Calculated properties

| crystal | case | functional | remark | result |
|---|---|---|---|---|
| SiGe (F-43m) at 6.25% Bi occupancy of the Si site (1.5×10²¹ Bi atoms per cm³) | atomically ordered alloy, neutral dopants on a regular lattice, r2SCAN cell of the dopant-free crystal, SOC off | LAK on r2SCAN geometries | the same calculation in HSE06 missed its lab check | calculated doped-minus-undoped band gap difference using the host-like band edges -0.123 eV |
| gas-phase EI fragmentation SeHI + e⁻ → [SeI]⁺ + H + 2e⁻ | - | CCSD(T)//ωB97X-D3(BJ) | not checked against measurements | Eth (thermochemical, 0 K) 11.71 eV |
| gaseous TeH(vinyl)⁻ | doublet, anion of: hydrido(vinyl)tellurium | ωB97X-D3(BJ) | the ion is at best metastable | tellurium–hydrogen distance (centre to ligand) 1.852 angstrom; tellurium–carbon distance (centre to ligand) 2.259 angstrom; C–Te–H valence angle 139 deg |
| amorphous HfO2 with 6.7 OH per nm² | C atom (bonded to 3 H and N; one of 4 alike) of intact adsorbed SiMe2(NMe2)2, coverage 0.84 per nm² | PBEsol ΔSCF on r2SCAN+rVV10 geometries | its lab check passed, but had no case like this; one small patch, and a learned potential made the glass | C 1s BE (vs. E_vac of the adsorbate-free surface, one-point calibration to experiment) 289.82 eV |